DFT results

r²SCAN+rVV10 predicts that the reaction Ru(chd)(CO)3 → C9H7O3Ru* + H* (by C-H scission, on the surface's metal atoms; Ru(chd)(CO)3 = tricarbonyl(1,3-cyclohexadiene)ruthenium) at a full inhibitor layer of butanethiol (bound by BuSH → C4H9S* + ½ H2; 5.6 per nm²), less one molecule per cell, on clean TiN(100) (1.78 nm² cell) (remark: not checked against measurements; from a constrained structure, not a true saddle; the reference layer relaxed to a lower form) has a transition-state energy (relative to the separated reactants) of 2.73 eV, an activation barrier (from the adsorbed state) of 3.22 eV and a shift of the transition-state energy by the inhibitor (inhibited less uninhibited surface, each at its best site) of 3.08 eV.